* orthorhombic Pt5Ge [Cmmm]: PET-OMat-S (machine-learned potential) formation energy -0.1 eV/atom
* rhombohedral Pb2SnHg2S5 [R3m]: AM05 (remark: doubtful: it includes the strain energy of another functional's geometry) formation energy -0.4 eV/atom